| Compound | Case | Method | Remark | Result |
|---|---|---|---|---|
| SiHOCH3 adsorbed on Si-terminated ZrSi2(021) (axes c < a < b) | - | rev-vdW-DF2 | - | net QTAIM charge on the adsorbate -0.21 e; work function change upon adsorption at one adsorbate per 0.92 nm² -0.66 eV; largest harmonic frequency of the adsorbed species 3019 cm^-1 |
| atomic Br adsorbed on bare cubic TaN(100), distorted | surface coverage 0.65 /nm² | r²SCAN+rVV10 | the thin slab distorts; the surface is metastable, as it has a lower form | net atoms-in-molecules (Bader) charge on the adsorbate -0.65 e; work function change upon adsorption 0.48 eV; size of the Hirshfeld-partitioned spin moment on the adsorbed species 0.00 Bohr magnetons |
| CH2N adsorbed on Al/Ni-terminated NiAl(110) | - | rev-vdW-DF2 | - | net QTAIM charge on the adsorbate -1.22 e; work function change upon adsorption at one adsorbate per 0.94 nm² -0.38 eV; largest harmonic frequency of the adsorbed species 3064 cm^-1 |
| AlMe3 adsorbed on Si(100)-(2×1), with one OH and one H on each dimer, and every OH on the same side of the row | undissociated, 0.85 molecules/nm² | r²SCAN+rVV10 | at best metastable, as a reacted form is lower in r2SCAN+rVV10 | net atoms-in-molecules (Bader) charge on the adsorbate 0.02 e; adsorbate-induced shift of the vacuum level 0.61 eV |
| Mo(N(CH3)2)3 adsorbed on Si-terminated tetragonal MoSi2(112) precovered with 15.7 Si per nm² | cell cross-section 1.65 nm^2 | rev-vdW-DF2 | the surface itself rearranges; an adsorbed state may be short-lived; the search may have missed a lower arrangement of the layer; the layer is metastable | net QTAIM charge on the adsorbate -1.61 e; adsorption-induced work function change -1.20 eV; largest harmonic frequency of the adsorbed species 3047 cm^-1 |
| 1-methoxy-2-methyl-2-propanol adsorbed on α-cristobalite SiO2(101) with 4.9 single silanols per nm² | coverage 0.61 per nm², intact | r²SCAN+rVV10 | - | net atoms-in-molecules (Bader) charge on the adsorbate 0.05 e; adsorbate-induced shift of the vacuum level -0.49 eV |
| CCC on the (211) surface of rhodium | - | rev-vdW-DF2 | - | net QTAIM charge on the adsorbate -0.80 e; work function change upon adsorption at one adsorbate per 1.07 nm² 0.11 eV; largest harmonic frequency of the adsorbed species 1282 cm^-1 |
| MoF6 adsorbed on bare α-MoO3(010) | coverage 0.77 per nm², intact | r²SCAN+rVV10 | - | net atoms-in-molecules (Bader) charge on the adsorbate -0.02 e; adsorbate-induced shift of the vacuum level -0.11 eV |